Calculated properties

A slab cut parallel to the (100) plane of BaPdSn₃ (roughly 10 angstroms thick) was studied in HSE06 (remark: doubtful), where its density of states N(E) averaged over approximately EF ± 0.2 eV equals 0.340 states/eV per atom.

the (010) Ti₂IrSi₂ surface [C2/m] (3.9 Å thick) was studied in r2SCAN, where its density of states N(E) averaged over approximately EF ± 0.2 eV equals 0.943 states/eV per atom.

Ti₃Ru [Fm-3m] was studied in r2SCAN+SOC, where its density of states N(E) averaged over approximately EF ± 0.2 eV equals 0.688 states/eV per atom, its max. atomic spin moment ms equals 1.231 Bohr magnetons and its maximum absolute m_orb over all atomic sites equals 0.021 Bohr magnetons.

the (010) Zr₅NbC₆ surface [C2/m] (9.8 Å thick) was studied in PBEsol, where its density of states N(E) averaged over approximately EF ± 0.2 eV equals 0.389 states/eV per atom.

the (110) Nb₂W₂Mo surface [Fmm2] (9.1 Å thick) was studied in r2SCAN+SOC, where its density of states N(E) averaged over approximately EF ± 0.2 eV equals 0.788 states/eV per atom.

Within r2SCAN, the (100) AuAg surface [Pmma] (11.9 Å thick) is found to have a density of states N(E) averaged over approximately EF ± 0.2 eV of 0.281 states/eV per atom.

Within HSE12s, the (10-10) CaAu₂AgZn₂ surface [P-3m1] (7.7 Å thick) (remark: doubtful) is found to have a density of states N(E) averaged over approximately EF ± 0.2 eV of 0.275 states/eV per atom.

the (11-20) Cu₆Al surface [R-3m] (3.9 Å thick) was studied in r2SCAN, where its density of states N(E) averaged over approximately EF ± 0.2 eV equals 0.364 states/eV per atom.

Within PBEsol, a slab cut parallel to the (110) plane of NbAu₂Ag (thickness ≈ 8 Å, Li substituted for the outermost Ag) (remark: doubtful) is found to have a density of states N(E) averaged over approximately EF ± 0.2 eV of 0.893 states/eV per atom.

Within r2SCAN, the (10-10) Fe₆Co₅Ni surface [P-3m1] (3.4 Å thick) (remark: doubtful) is found to have a density of states N(E) averaged over approximately EF ± 0.2 eV of 0.578 states/eV per atom and a spin polarization near the Fermi level of -54.35 %.

Within r2SCAN, the (110) Fe₄RhPd₄ surface [I4/mmm] (11.2 Å thick) is found to have a density of states N(E) averaged over approximately EF ± 0.2 eV of 0.653 states/eV per atom, a spin polarization near the Fermi level of -53.63 % and a max. atomic spin moment ms of 3.431 Bohr magnetons.

Within r2SCAN, the (10-10) Hf₂ZrC₂N surface [P-3m1] (11.3 Å thick) is found to have a density of states N(E) averaged over approximately EF ± 0.2 eV of 0.304 states/eV per atom.

CaPd₂Sn [P6₃/mmc] was studied in r2SCAN, where its density of states N(E) averaged over approximately EF ± 0.2 eV equals 0.536 states/eV per atom.

Within rev-vdW-DF2, a slab cut parallel to the (110) plane of HfTi₂Se (slab thickness of about 10 Å, indexed in the ordered cell, Ti atoms nearest the surface replaced with Mo) is found to have a density of states N(E) averaged over approximately EF ± 0.2 eV of 0.866 states/eV per atom.

Within r2SCAN+rVV10, the (10-10) Y₂Fe₃Al surface [P6₃/mmc] (13.4 Å thick) is found to have a density of states N(E) averaged over approximately EF ± 0.2 eV of 0.989 states/eV per atom, a spin polarization near the Fermi level of -30.81 % and a max. atomic spin moment ms of 2.794 Bohr magnetons.

Within PBEsol, the (110) HfZr₂TiN₄ surface [P4mm] (4.5 Å thick) is found to have a density of states N(E) averaged over approximately EF ± 0.2 eV of 0.485 states/eV per atom.